Calculated properties

With AM05, we obtain for PdPt3Si4 (P-1) (-3% uniaxial strain along [100]) a mean density of states in a window of roughly ±0.4 eV centred on EF of 0.255 states/eV per atom.
Calculations on Zr2FeAl3 (P63/mmc) with optB86b-vdW (remark: not the ground state) yield a mean density of states in a window of roughly ±0.4 eV centred on EF of 0.944 states/eV per atom and a near-EF spin polarization of 6.05 %.
With r2SCAN, we obtain for Ta₂Co₉Ni (P4/mmm) a mean density of states in a window of roughly ±0.4 eV centred on EF of 0.701 states/eV per atom, a near-EF spin polarization of -72.49 %, a VRH shear modulus G of 105.0 GPa, a Young's modulus (Voigt–Reuss–Hill average) of 272.5 GPa, a stiffness matrix element C11 of 316.9 GPa and a stiffness matrix element C12 of 196.1 GPa.
With PBEsol, we obtain for Ba₄Cu₂Au (P1) (Cm atomic arrangement) a mean density of states in a window of roughly ±0.4 eV centred on EF of 0.826 states/eV per atom and a total-energy difference E − E(ordered C2/m) of -13.26 meV atom⁻¹.